{"compound": "(HF)₂(NH₂F) system", "method": "counterpoise-corrected MP2/CBS with CCSD(T) correction for pairs", "percentage of the interaction energy beyond two-body terms [%]": 19.2, "minimum energy to detach one molecule from the cluster [kJ/mol]": 45.5}